Computed values

1. In$_{3}$PAs$_{2}$ [I$\bar{4}$m2]: PET-OMAD-S (machine-learned potential) elastic modulus C$_{44}$ 35.88 GPa, ν$_{VRH}$ 0.293, hardness (Vickers, empirical estimate) 4.048 GPa, longitudinal acoustic velocity (polycrystalline average) 4.147 km s⁻¹, S-wave velocity of the polycrystalline material 2.242 km s⁻¹, elastic-constant Debye temperature T$_{D}$ 247.5 K
2. YAlO$_{3}$ [R32], -3% uniaxial strain along [0001]: PBEsol average strain perpendicular to the loading direction 0.785 %